Computed values

According to DFT-HSE06, a neutral tungsten vacancy (next to 2 Mo and 6 W) in ordered W0.875Mo0.125 (Im-3m) (32-atom simulation cell) has a DOS near E_F (about ±0.4 eV) of 0.369 states/eV per atom. According to DFT (LDA), bismuth on the titanium site (site 2 of 5) in Al2N6Ti5V3 (P3m1) (with 5% bismuth) has a DOS near E_F (about ±0.4 eV) of 0.533 states/eV per atom. At the DFT-HSE06 level, indium on the aluminum site (10-fold site) in Al3Pd7 (P-1) (sublattice concentration 1/9) shows a DOS near E_F (about ±0.4 eV) of 0.232 states/eV per atom. At the DFT-r2SCAN level, Fe2Ir8Ru (C2/m) (remark: not the ground state) shows a DOS near E_F (about ±0.4 eV) of 0.823 states/eV per atom, a spin polarization near the Fermi level of -5.65 % and a largest on-site spin moment of 3.011 μB. At the WC level, palladium on the copper site in Cu2MgY (Fm-3m) (with 12.5% palladium) shows a DOS near E_F (about ±0.4 eV) of 0.639 states/eV per atom. According to DFT-HSE06, CN2NbTi2 (I4mm) has a DOS near E_F (about ±0.4 eV) of 0.272 states/eV per atom. According to DFT-PBEsol, mercury on the gallium site in GaIr6Ru (P4/mmm) (sublattice concentration 1/4) has a DOS near E_F (about ±0.4 eV) of 0.750 states/eV per atom. At the rVV10 level, a neutral Pd vacancy in PdTe4 (P-1) (30-atom cell) shows a DOS near E_F (about ±0.4 eV) of 0.542 states/eV per atom. At the DFT-PBEsol level, SeSnTe (Pnma) shows a DOS near E_F (about ±0.4 eV) of 0.281 states/eV per atom. According to DFT-r2SCAN, Al3Hf2Ir (P6_3/mmc) has a DOS near E_F (about ±0.4 eV) of 0.746 states/eV per atom. At the DFT-HSE06 level, hafnium on the gold site in L12 Au3Cu (with 16.7% hafnium) shows a DOS near E_F (about ±0.4 eV) of 0.397 states/eV per atom. At the DFT-PBEsol level, a neutral lanthanum vacancy (site 1 of 3) in La3O12Ti4 (Amm2) (38-atom simulation cell) shows a DOS near E_F (about ±0.4 eV) of 0.408 states/eV per atom. According to DFT-r2SCAN, a neutral Pt vacancy (next to 6 Mg and 6 Pt) in MgPt2 (I41/amd) (24-atom cell) has a DOS near E_F (about ±0.4 eV) of 0.467 states/eV per atom. According to DFT-r2SCAN, neutral antisite yttrium on the strontium sublattice in Mg2SrY (P4/mmm) (32-atom simulation cell) has a DOS near E_F (about ±0.4 eV) of 0.899 states/eV per atom. At the v2-sregTM level, As4PSbSc8Se2 (C2/m) shows a DOS near E_F (about ±0.4 eV) of 0.305 states/eV per atom. At the r2SCAN+rVV10 level, C2N4Ta3W3 (P3m1) shows a DOS near E_F (about ±0.4 eV) of 0.165 states/eV per atom. At the BEEF-vdW level, In substituting for Si in PtNiSi (P4/nmm) (1 in 8) shows a DOS near E_F (about ±0.4 eV) of 0.211 states/eV per atom. At the DFT-HSE06 level, GaPdSrZn (R3m) shows a DOS near E_F (about ±0.4 eV) of 0.368 states/eV per atom. At the DFT-PBEsol level, Mn5Al8 (R3m) shows a DOS near E_F (about ±0.4 eV) of 0.689 states/eV per atom, a spin polarization near the Fermi level of -9.84 % and a largest on-site spin moment of 0.862 μB. At the MGGAC level, rhodium on the copper site in B2 CuPd (sublattice concentration 1/16) (remark: doubtful: the average over energy may be far from the value at the Fermi level itself, and can even change the other way) shows a DOS near E_F (about ±0.4 eV) of 0.825 states/eV per atom. According to DFT-PBEsol, Pd5Sn (C2/m) has a DOS near E_F (about ±0.4 eV) of 0.812 states/eV per atom. According to DFT-r2SCAN, C3Mo6N5Nb2 (P3m1) has a DOS near E_F (about ±0.4 eV) of 0.314 states/eV per atom. According to DFT-HSE06, Ni substituting for Mn in MnFe4B2P (Fmmm) (1 in 4) has a DOS near E_F (about ±0.4 eV) of 0.296 states/eV per atom, a spin polarization near the Fermi level of -31.62 %, a total spin moment m_s of the cell of 46.59 μB and a largest on-site spin moment of 3.049 μB. According to rev-vdW-DF2, molybdenum on the scandium site in N2ScZr (P4/mmm) (sublattice concentration 1/8) has a DOS near E_F (about ±0.4 eV) of 0.270 states/eV per atom.